| Crystal | System | Theory | Remark | ΔE of reaction with adsorbates at infinite separation [eV] |
|---|---|---|---|---|
| decomposition of surface-bound Ru(OH) to surface-bound RuO and hydrogen adatom on Ru(10-15) | - | r²SCAN+rVV10//rev-vdW-DF2 | this method puts whole depositions too far uphill | -0.46 |
| ring-to-chain isomerization of adsorbed C6 on Mo(110) | chain-C6: a chain of bare carbon atoms, ring-C6: a ring of bare carbon atoms | RPBE//rev-vdW-DF2 | not checked against measurements | -1.17 |